Simulation summary

| crystal | space group | method | result |
|---|---|---|---|
| YAl4Sn | F-43m | r2SCAN | first-neighbor distance r(Al–Al) 2.76 Å; shortest Al–Sn bond length 3.24 Å; shortest Y–Al bond length 3.24 Å |
| CaIn3Sn | Cmcm | r2SCAN | shortest In–Sn bond length 2.89 Å; shortest Ca–Sn bond length 3.19 Å |
| lead mercury neptunium chloride (PbHgNpCl6) | P-31c, No. 163 | r2SCAN+rVV10 | shortest Np–Cl bond length 2.62 Å; shortest Pb–Cl bond length 2.89 Å; shortest Hg–Cl bond length 3.37 Å |
| rubidium thallium lead fluoride (RbTlPb2F6) | Amm2, No. 38 | r2SCAN | shortest Pb–F bond length 2.23 Å; shortest Tl–F bond length 2.63 Å; shortest Rb–F bond length 2.84 Å |
| Eu2Ir2O7 | Fd-3m | r2SCAN | shortest Ir–O bond length 2.00 Å; shortest Eu–O bond length 2.23 Å |
| K4SnO3 | Pbca | r2SCAN | shortest Sn–O bond length 2.05 Å; shortest K–O bond length 2.62 Å |
| BrCl3Os | P2_1/c, No. 14 | r2SCAN+rVV10 | shortest Os–Cl bond length 2.25 Å; shortest Os–Br bond length 2.40 Å |
| calcium copper germanide (CaCuGe) | Pnma, No. 62 | r2SCAN | shortest Cu–Ge bond length 2.48 Å; shortest Ca–Cu bond length 2.95 Å; shortest Ca–Ge bond length 2.99 Å |